DFT results

Q: What does r2SCAN meta-GGA give for Al2Au2Sn in P3m1?
A: The formation energy from the elements is -0.04 eV atom⁻¹.

Task: estimate the DFT (PBEsol) result for MnSTe in P-6m2 (remark: not the ground state; doubtful: it includes the strain energy of another functional's geometry).
Answer: formation energy from the elements -0.21 eV atom⁻¹

Q: What does SCAN give for PbSi5Ge6 in C222 (remark: doubtful: it includes the strain energy of another functional's geometry)?
A: The formation energy from the elements is 0.10 eV atom⁻¹.

Task: estimate the r2SCAN meta-GGA result for WHfB2 in Amm2.
Answer: formation energy from the elements -0.71 eV atom⁻¹